Computed values

formula, symmetry, system, functional, result
orthorhombic Na2InGaH4, Amm2, "+2.4% uniaxial deformation along [001], cell otherwise fixed", r²SCAN, wavenumber of the lowest-lying optical phonon at the Brillouin zone centre (negative if imaginary) -45.67 cm⁻¹
La2ZnPtO6, R-3, -, r²SCAN, wavenumber of the lowest-lying optical phonon at the Brillouin zone centre (negative if imaginary) 51.64 cm⁻¹; mean electronic dielectric constant ε∞ 5.824; directionally averaged long-wavelength refractive index 2.413; birefringence n∥ − n⊥ relative to the optic axis -0.086
MgZnPbSnS4, P2/m, +1.2% uniaxial strain along [010], r²SCAN, wavenumber of the lowest-lying optical phonon at the Brillouin zone centre (negative if imaginary) -43.80 cm⁻¹
tetragonal Cd2GeSe4, I-42m, +1.6% (001) biaxial strain, GGA-PBEsol, wavenumber of the lowest-lying optical phonon at the Brillouin zone centre (negative if imaginary) 50.78 cm⁻¹; mean electronic dielectric constant ε∞ 7.240; directionally averaged long-wavelength refractive index 2.691